With r²SCAN, we obtain for a (100)-oriented surface of tetragonal GeO2 (4.4 Å thick film) a mean distance to the nearest neighbour of 1.816 Å, a distance between the film's outermost nuclei of 4.101 Å and a shortest distance between two atoms of 1.813 Å.
Calculations on the (100) surface of Ti2Pt2In (space group P4/mbm) (11.0 Å film) with r²SCAN yield a mean distance to the nearest neighbour of 2.638 Å, a distance between the film's outermost nuclei of 9.242 Å and a shortest distance between two atoms of 2.545 Å.